| formula | system | method | remark | result |
|---|---|---|---|---|
| bare Cu2O(111) | ordered monolayer of the alcohol C18H38O (R-OH → RO* + H*, R = octadecyl, H* on a surface anion) | BEEF-vdW on rev-vdW-DF2 geometries | not checked against measurements; a non-stoichiometric surface may be more stable; a small difference, which magnifies errors; at one density or more, not every molecule is bonded to the surface; at one density or more, protons moved, so the layer isn't quite the equation's product; at one density or more, includes a rearrangement of the surface | grafting energy per additional molecule between grafting densities of 3.23 and 4.84 nm⁻² (negative = favourable) -1.5 eV |
| ligand detachment step Al(N(CH3)3)(a) → Al(a) + N(CH3)3(a) on the Mo(110) slab | - | rev-vdW-DF2 | - | Al-N bond length in the transition state (breaking bond) 3.19 Å; imaginary frequency of the transition state (magnitude, rigid slab) 58 cm⁻¹; Bader charge on the adsorbate in the transition state (net) 0.50 e; zero-point vibrational energy correction to the forward reaction barrier -0.08 eV |
| gaseous Pt(CO)2 | name: dicarbonylplatinum | ωB97X-D3(BJ) | - | Hirshfeld atomic charge of Pt -0.04 e; net charge on each carbonyl ligand from Hirshfeld population analysis 0.02 e |
| substitutional N on one Si site 0.4 Å below the Si-terminated ZrSi2(021) surface | axes c < a < b, N relaxes off the site | rev-vdW-DF2 | this method missed its lab check on pure metals | formation energy of substitutional N at the Si site relative to NH3(g) − 3/2 H2(g) and Si(s) 0.50 eV; segregation energy relative to the equivalent site 5.3 Å below the surface (negative if this site is favored) -2.43 eV |
| the gas-phase dissociation CoMe → Co + CH3 | - | B2GP-PLYP-D3(BJ)//ωB97X-D3(BJ) | not checked against measurements; the double hybrid and the other functionals disagree; spin-contaminated; an electronic state is unsure | bond dissociation energy at 0 K 1.75 eV |
| ferroelectric orthorhombic hafnium(IV) oxide | H_i defect, charge 0, spin 1/2, about C1 symmetry, nucleus: Hf with 7 O at 2.05 to 2.22 Å, 4.6 Å from the atom with the most spin | DD-PBE0 on HSE06 geometries | hardly checked against measurements for such a metal; this charge is never the stable one; the electron may be partly the host's own; the orbital term is left out, and may be large; the isotropic part lacks core polarization | isotropic hyperfine coupling constant of ¹⁷⁷Hf 29.9 MHz; axial part (A∥ − A_iso)/2 of the ¹⁷⁷Hf hyperfine tensor 1.00 MHz |
| fcc Rh(111) / 6 atomic planes of Ta-terminated anti-CdI2-type Ta2N(0001) / fcc Rh(111) junction | bottom layer first, near-coincidence cell with 4, 3 and 4 surface unit cells, strain no more than 0.6%, twist angles between neighbouring crystals' close-packed directions θ1 = 30°, θ2 = 30°, parallel lead orientations (no twin) | r2SCAN | an idealized interface | net Bader charge per unit area of the lower Rh -6.6 e/nm²; σ_Bader(Ta2N) 13.3 e/nm²; upper rhodium net Bader charge per unit area -6.7 e/nm² |
| a-InGaZnO (In:Ga:Zn = 1:2:1) | O atom (bonded to 3 Ga at 1.86 to 1.91 Å), pristine, quenched model 4 | LAK on r2SCAN geometries | such values missed their lab check; a learned potential made the glass | ¹⁷O quadrupolar coupling constant C_Q 5.68 MHz |
| a C vacancy near the interface of SiO2 on 4H-SiC(11-20) | 6.8 Å into the 4H-SiC from interface 2, at a site bonded to 4 Si | HSE06 | one site in one model; this method missed its lab check | isotropic Si-29 hyperfine coupling constant of the atom with the largest spin density, charge state -1 -344.1 MHz |
| clean NiSi(010) (Pnma setting, b the shortest axis) | Cl atom (bonded to W, and to Si of the surface; one of 2 alike) of intact adsorbed WOCl4, surface coverage 0.89 nm⁻² | RPBE ΔSCF on r2SCAN+rVV10 geometries | not checked against measurements; the thin slab distorts; the surface is metastable, as it has a lower form; at best metastable, as a reacted form is lower | chemical shift of the chlorine 2p3/2 binding energy relative to chlorine bonded to tungsten in WOCl4 vapour, corrected by adding the work function of the adsorbate-free surface -2.21 eV |
| single Y atom on freestanding monolayer 1H-MoS2 with one Mo and three adjacent S atoms removed from the upper face | - | HSE06+rVV10 on r2SCAN+rVV10 geometries | the same calculation in r2SCAN+rVV10 missed its lab check | E_sheet + E_free atom − E_sheet+atom at the most stable site 7.04 eV; saddle-point energy for permeation relative to the free atom -6.37 eV; relative energy of the deepest site (zero: adatom on pristine sheet) -4.45 eV; transition-state energy of through-layer migration, adatom on the pristine layer as reference -3.78 eV |
| Ru-decorated Σ11 (113)[1-10] STGB of FCC Cu | substitutional at Cu site, 4.72 solute atoms/nm² | LAK + Landauer transport | the same calculation in r2SCAN missed its lab check on pure metals' clean boundaries; the solute hardly binds there; the solute's site lies off the boundary plane; may not be converged | solute contribution to the specific grain boundary resistance 0.538 fΩ m²; specific resistance 0.605 fΩ m²; mean electron reflection probability 40.6 %; G/A (Landauer) 0.6716 ×10¹⁵ S/m² |
| amorphous InGaZnO4 of low density (4.75 g/cm³) | Zn atom (bonded to 4 O at 1.92 to 2.04 Å), defect-free, quenched sample 1 | r2SCAN with semicore states | such values missed their lab check; a learned potential made the glass | nuclear quadrupole coupling constant C_Q of ⁶⁷Zn 23.5 MHz |
| P_Se defect in a free-standing 1T-SnSe2 monolayer | - | r2SCAN+rVV10 | a lower bound, as the guest's own compounds aren't counted; not checked against measurements | neutral formation energy, Sn-rich, with P from black P 1.53 eV; neutral formation energy, Se-rich, with P from black P 2.09 eV |
| fluorine-terminated m-ZrO2(-111) with a F surface density of 18.0 nm⁻² | ligand transfer F* + AlCl3 → Cl* + AlFCl2, which hands Cl to a top Zr atom (originally bonded to 5 F and 3 O), surface unit cell of 1.33 nm² | ωB97M-V//r2SCAN+rVV10 | not checked against measurements; the starting site has a lower form; the surface is metastable, as it has a lower form | adsorption energy before reaction (negative if bound) -1.56 eV; energy of the separated products relative to the separated reactants 0.17 eV; energy of the adsorbed product state with respect to the separated reactants -0.84 eV; desorption energy (E_des) of the gas-phase product 1.01 eV |
| bare Cu(111) versus amorphous SiO2 with 4.1 OH per nm² | initial uptake of HfCl4 after the inhibitor acetic acid (100 Pa; a layer with a one-molecule gap in each cell wherever it stays), precursor at 10 Pa | transition-state theory on rev-vdW-DF2//r2SCAN+rVV10 (no better than guessing on published processes) | this method missed its lab check on sticking probabilities; first steps on ideal surfaces, not a film's selectivity; one patch of a glass that a learned potential made; the slab has a lower form; this approach missed its lab check on selectivity; uptake on Cu(111) is rough; uptake on SiO2 may be too low | log10 of the uptake rate ratio of Cu(111) to SiO2 at 150 °C 1.4 |
| OH-terminated α-cristobalite SiO2(101) bearing 4.9 single Si–OH groups per square nanometer | C atom (in a molecule with no bond to the surface; bonded to 3 H and C) of intact adsorbed BuOH, surface coverage 0.61 nm⁻² | r2SCAN ΔSCF on r2SCAN+rVV10 geometries | not checked against measurements | core-level C 1s binding-energy shift (relative to C bonded to 3 H and C in gaseous BuOH) -0.15 eV; initial-state part of the C 1s shift (relative to C bonded to 3 H and C in gaseous BuOH) 0.47 eV; final-state (screening) part of the C 1s shift (relative to C bonded to 3 H and C in gaseous BuOH) -0.62 eV |
| cyclo[C(C(C)(CH3))CHCHC(C)CHCH]_ad → cyclo[C(C(C)(CH3))CHCC(C)CHCH]_ad + H_ad on the (10-11) surface of Ru | - | harmonic transition-state theory on r2SCAN+rVV10//rev-vdW-DF2 | the same calculation in rev-vdW-DF2 missed its lab check on barriers | log10 of the forward rate constant in s⁻¹ at 200 °C 6.9; log10 of the forward rate constant in s⁻¹ at 300 °C 8.0; log10 of the forward rate constant in s⁻¹ at 400 °C 8.8; 300 °C reverse rate constant per site at unit coverages, log10(k/s⁻¹) 7.0 |
| non-polar orthorhombic (Pbcn) HfO2 with Al on 6.25% of the cation sites and compensating vacancies on 1.56% of the O sites | stress-free, one quasi-random Hf30Al2O63 cell | PBEsol | not checked against measurements | relative energy with respect to the ferroelectric Pca2_1 phase 51.7 meV per formula unit |
| an isolated pair of neutral Na and I atoms | lowest electronic state found, head-on collision, by centre-of-mass energy | scalar-relativistic ωB97M-V | not checked against measurements | distance of closest approach at 1 eV 1.909 Å; distance of closest approach at 3 eV 1.807 Å; distance of closest approach at 10 eV 1.587 Å; distance of closest approach at 30 eV 1.299 Å; distance of closest approach at 100 eV 1.001 Å; distance of closest approach at 300 eV 0.766 Å |
| CH3NCH2 adsorbed on Si-terminated TiSi2(111) (Strukturbericht C54) | - | rev-vdW-DF2 | this method missed its lab check | surface binding energy of the adsorbate, Eb (negative if bound) -1.76 eV; ΔEf (vs. CH4(g), NH3(g), H2(g)) 1.34 eV |
| amorphous In-Ga-Zn oxide (In:Ga:Zn = 4:2:3) | In atom (neighbours O at 2.19, 2.19, 2.20, 2.23 and 2.24 Å; H at 1.83 Å; nearest metal Ga at 2.95 Å; 1.83 Å from the defect) at an O vacancy holding one H (charge -1; as H on metal; the missing O was bonded to 3 In; nearest metals In at 1.4 Å, In at 2.1 Å, In at 2.3 Å, Zn at 2.9 Å and Zn at 3.3 Å) | r2SCAN | such values missed their lab check, which had only other elements; a learned potential made the glass; it may ionize in a larger cell; metals trap two of the electrons, and in HSE06 such forms are almost never as stable as charge +1 | ¹¹⁵In quadrupolar coupling constant C_Q -182 MHz; ηQ 0.73 |
| the gas-phase reaction Ru(C2H5)Cp(CO) + B(OH)(OSiH3)2 → RuH(OB(OSiH3)2)(C2H5)Cp(CO) | second reactant: a molecular model of boron's hydroxyl; surface modeled: silica | transition-state theory with Eckart tunneling on ωB97M-V//ωB97X-D3(BJ) | not checked against measurements | common logarithm of the high-pressure limiting rate coefficient in cm³ molecule⁻¹ s⁻¹ at 100 °C -27.7; common logarithm of the high-pressure limiting rate coefficient in cm³ molecule⁻¹ s⁻¹ at 200 °C -25.3; common logarithm of the high-pressure limiting rate coefficient in cm³ molecule⁻¹ s⁻¹ at 300 °C -23.7; common logarithm of the high-pressure limiting rate coefficient in cm³ molecule⁻¹ s⁻¹ at 400 °C -22.6 |
| germanium | Vac_Ge defect, at the measured lattice, charge -4, atom: Ge with 4 Ge at 2.50 to 3.09 Å, 2.0 Å from the defect | PBEsol ΔSCF on r2SCAN geometries | such values missed their lab check; one k-point can split like atoms by about 0.3 eV; less sure, as charge may have moved towards the hole | Ge 2p binding energy shift with respect to the pristine bulk -1.24 eV |
| the reaction Al(Me-amd)I2* → Al(Me-amd)I* + I* on Al/Sc-terminated Al3Sc(111) | Me-amd: N,N'-dimethylacetamidinate | RPBE//rev-vdW-DF2 | this method puts whole depositions too far uphill; an adsorbate has partly split | reaction energy E_rxn, non-interacting separate adsorbates -0.45 eV |
| gaseous RhCl(CO)3⁺ | doublet, cation of: tricarbonylchlororhodium | ωB97X-D3(BJ) | - | Rh–Cl distance 2.261 Å; minimum Rh–C distance between central atom and ligand 2.000 Å; center-to-ligand d_max(Rh–C) 2.011 Å; θ_min(C–Rh–C) 95 deg; θ_max(C–Rh–C) 170 deg; smallest carbon–rhodium–chlorine angle 85 deg |
| Ca/Ta co-substituted rutile TiO2 (1 Ca and 2 Ta per 8 f.u., each replacing one Ti) | stress-free Cm structure, most stable atomic arrangement found, ideal rutile cell setting (a ≤ b) | PBEsol | the same calculation in PBEsol on the r2SCAN+rVV10 structure missed its lab check | electronic contribution to the permittivity along a 5.99; b-axis optical permittivity 5.99; ε∞ along c 6.70 |
| hydrogenated amorphous silicon carbonitride (SiCN:H) with 21% H (modelled as Si46N32C26H28) | reaction Si-C + H2O → Si-OH + H-C of one molecule with one Si-C bond, at one 2.08 Å bond picked as typical, with the attacked Si bonded to 1 H, 1 N and 2 C, and the leaving C to 1 H and 3 Si at angles of 93°, 120° and 138° to the bond | r2SCAN+rVV10 | the glass is a bond-switching model; other bonds change too; this glass's gap and easiest reactions may be those of defects | ZPE-corrected minus uncorrected reaction energy (both measured from the free gas and the empty glass) 0.16 eV |
| loss of one F atom from adsorbed SiF3I to the surface, forming SiF2I* and F*, on Si-terminated CoSi2(111) | - | optB88-vdW//rev-vdW-DF2 | not checked against measurements | reaction energy E_rxn, non-interacting separate adsorbates -0.47 eV |
| gaseous BMe2(OH) | name: hydroxydimethylborane | binary-encounter-Bethe (BEB) theory on Hartree-Fock orbitals with an ωB97M-V threshold | not checked against measurements | σ_ion (total, electron impact, 12 eV) 0.115 Å²; σ_ion (total, electron impact, 15 eV) 0.607 Å²; σ_ion (total, electron impact, 20 eV) 2.58 Å²; σ_ion (total, electron impact, 30 eV) 5.70 Å²; σ_ion (total, electron impact, 50 eV) 8.45 Å²; σ_ion (total, electron impact, 70 eV) 9.16 Å² |
| gas-phase dissociative ionization e⁻ + Ni(MeCp)(OH) → Ni(MeCp) + OH⁺ + 2 e⁻ | - | PBE0-D3(BJ)//ωB97X-D3(BJ) | not checked against measurements | thermodynamic threshold energy at 0 K 17.06 eV |
| gaseous SiCl2(py) | name: dichloro(pyridine)silicon | ωB97X-D3(BJ) | - | Hirshfeld atomic charge of Si 0.09 e; charge on each chlorine atom by Hirshfeld partitioning -0.22 e; Hirshfeld charge on the pyridine ligand 0.35 e |